When a NaZn13-type LaCu13(110) slab (a half layer of LaCu termination above Cu) is calculated with DFT-r2SCAN, the azimuthally averaged tensile surface stress is 1.1 N/m.
We ran DFT-r2SCAN on the (10-11) surface of Ti2AlC MAX phase (P63/mmc) (ending in half a plane of C over Al) and found that its azimuthally averaged tensile surface stress is 0.8 N/m.